{"formula": "C4MoTa4", "sg": "P3m1, No. 156", "xc": "r2SCAN meta-GGA", "magnetic moment [μB/atom]": 0.00}
{"formula": "Tl2Nb3Se6", "sg": "R32", "xc": "r2SCAN meta-GGA", "magnetic moment [μB/atom]": 0.00}
{"formula": "Ni2O4Sc", "sg": "I4_1/a, No. 88", "xc": "r2SCAN meta-GGA", "magnetic moment [μB/atom]": 0.00}
{"formula": "Na2LiMn(CO3)(PO4)", "sg": "P1", "xc": "r2SCAN+U", "magnetic moment [μB/atom]": 0.00}
{"formula": "Sb16Se3", "sg": "R-3m", "xc": "r2SCAN+rVV10", "magnetic moment [μB/atom]": 0.00}
{"formula": "Co5FeMn6", "sg": "Immm, No. 71", "xc": "r2SCAN meta-GGA", "magnetic moment [μB/atom]": 1.92}
{"formula": "MoO2", "sg": "Pnma, No. 62", "xc": "r2SCAN+U", "magnetic moment [μB/atom]": 0.67}
{"formula": "AsGa4P3", "sg": "P-43m, No. 215", "xc": "HSE06 hybrid DFT", "magnetic moment [μB/atom]": 0.00}
{"formula": "MnO4Rb2", "sg": "Pnma, No. 62", "xc": "r2SCAN+U", "remark": "the magnetic order is undecided", "magnetic moment [μB/atom]": 0.14}
{"formula": "GeSb2Se4", "sg": "R3m, No. 160", "xc": "vdW-DF-cx", "magnetic moment [μB/atom]": 0.00}
{"formula": "Ruddlesden-Popper Ba2O4Sn", "xc": "r2SCAN meta-GGA", "magnetic moment [μB/atom]": 0.00}
{"formula": "Cu3AsSe2S2", "sg": "C2", "xc": "r2SCAN meta-GGA", "magnetic moment [μB/atom]": 0.00}